Calculated properties

Zr2NiP2 in P63/mmc, No. 194; r2SCAN; formation energy from the elements: -1.42 eV/atom
Sr2P2Se6 in P21/c, No. 14, V_Se× defect, site 4e at 0.37 0.0 0.77, Se-rich; r2SCAN+rVV10; formation enthalpy: 1.21 eV
Ag3HfF7 in Cm, No. 8, O_F defect, site 4b at 0.36 0.19 0.86, in the growth that favours it most; r2SCAN with HSE06 band edges; defect formation energy at the valence band maximum (q = +1): 0.65 eV; defect formation energy at the valence band maximum (q = 0): 1.74 eV; defect formation energy at the valence band maximum (q = -1): 3.53 eV
BaRh2In5 in Immm, (011) surface, ending in half a plane of Ba over In; r2SCAN; Ba surface-atom displacement along the outward normal, referenced to the slab center: -0.28 Å
Zr5Si2Te in I4/mcm, (101) surface, ending in Si over Zr and, on the other side, ending in Zr over Zr and Zr; r2SCAN; average surface energy: 1.94 J m-2; tensile surface stress averaged over both faces and all in-plane directions: 1.5 N/m
CaAl12O19 in P63/mmc, (10-10) surface, ending in Ca (out of CaAl6O2) over O, half a plane of O, Al6O2 (out of CaAl6O2) and 2 O; r2SCAN; Ca surface-atom displacement along the outward normal, referenced to the slab center: -0.22 Å
Sr3Ta6Si4O26 in P-62m, No. 189, V_O defect, site 3f at 0.78 0 0, in the growth that favours it most; r2SCAN with HSE06 band edges (remark: further charges may be stable); formation energy (E_F = E_g/2): -2.02 eV
MgGeTeO6 in P-31c, No. 163, V_Te defect; r2SCAN with HSE06 band edges (remark: further charges may be stable); (3-/4-) CTL above the VBM: 4.62 eV; (3-/4-) CTL below the CBM: 0.11 eV
BaZrN2 in P4/nmm, No. 129, substitutional vanadium impurity at the zirconium site; r2SCAN with HSE06 band edges (remark: further charges may be stable); unpaired-spin count for q = +1: 0.00; unpaired-spin count for q = 0: 1
monoclinic ZrO2 in P21/c, Ca on Zr's site next to interstitial F; HSE06 (remark: Ca_Zr–F_i(-1) can rearrange into a lower defect; the host may rearrange around Ca_Zr–F_i(-1); Ca_Zr–F_i can rearrange into a lower defect; the host may rearrange around Ca_Zr(0); the host may rearrange around F_i(0); F_i can rearrange into a lower defect); binding energy of the complex for neutral defects (> 0 is attractive): 0.68 eV
Cs3LiTi7O16 in P1, No. 1, Cs_i defect; r2SCAN with HSE06 band edges (remark: further charges may be stable); zero-phonon energy for hole capture at a centre of charge 0: 3.82 eV; relaxation energy for hole capture in charge state 0: 0.95 eV; average phonon energy for hole capture in charge state 0: 74 meV; lower bound to the Huang-Rhys S factor for hole capture at a centre in charge state 0: 12.8; classical barrier height E_b for nonradiative h⁺ capture at q = 0: 2.16 eV; photoluminescence peak energy for radiative recombination of a valence-band hole with the defect in charge state 0: 2.87 eV
RhAsS in Pca21, No. 29, (100) slab, AsS-terminated, with 2 Rh beneath; r2SCAN; S surface-atom displacement along the outward normal, referenced to the slab center: -0.05 Å; As surface-atom displacement along the outward normal, referenced to the slab center: -0.04 Å
YAu3 in Pmmn, No. 59, (100) slab, YAu3-terminated, with YAu3 beneath; r2SCAN; specific surface energy: 1.02 J m-2
ThNI (thorium nitride iodide) in P4/nmm, No. 129, C_N defect; HSE06 (remark: further charges may be stable); (3+/1-) CTL above the VBM: 1.51 eV; (3+/1-) CTL below the CBM: 2.21 eV
HfZr5 in P6/mmm, No. 191, V_Zr× defect, site 4h at 1/3 2/3 0.25, Zr-rich; r2SCAN; defect formation energy (no ionic relaxation): 2.44 eV; Δμ_tot: 0.0 Bohr magnetons
Sc5ZrIn6 in Immm, No. 71, (001) slab, Sc2In2-terminated, with ScZrIn2 beneath; r2SCAN; μ_loc (topmost Sc atoms): 0.16 Bohr magnetons; μ_loc (topmost Zr atoms): 0.63 Bohr magnetons